1. cobalt aluminide (CoAl) [Pm-3m, cubic], free-standing 1.26 nm diameter [111] nanowire, 54 atoms per unit cell, composition Al27Co27: RPBE on rescaled PBEsol geometries (remark: this method missed its lab check on elements' work functions) work function 4.55 eV
2. D8m pentatungsten trisilicide: LAK (remark: not checked against measurements) S_F, summed over both spins 19.3 Å⁻², average Fermi velocity 4.48 ×10⁵ m/s, g(E_F), electronic density of states per atom at the Fermi level 0.428 states/(eV atom)
3. silicon carbide (SiC) [P63mc, hexagonal], 4H structure, tensile strain applied along [2-1-10], other strain components free to relax: RPBE (remark: the same calculation in r2SCAN missed its lab check) tensile σ_ideal (first true-stress peak) 53.5 GPa
4. transition state for SiCl3(CH2CH2CH3) + SiH(NH2)3 → SiHCl2(CH2CH2CH3) + SiCl(NH2)3 in the gas phase, singlet path; second reactant: a molecular model of a hydride on nitride; surface modeled: silicon nitride: ωB97X-D3(BJ) magnitude of the imaginary vibrational frequency 121 cm^-1, bond length d_Si–Si of the additional intermolecular bond between the reactants 2.96 angstrom, Mayer bond index of the additional Si–Si bond between the reactant fragments 0.19, net charge of the first reactant fragment from Hirshfeld population analysis -0.20 e